With PBE+U, we obtain for As₂CdCr₂O₁₀ (Fddd) a magnetization M of 0.27 Bohr magnetons per atom.
Calculations on FeNiO₄Pd₂ (C2/m) with GGA-PBE yield a magnetization M of 0.23 Bohr magnetons per atom.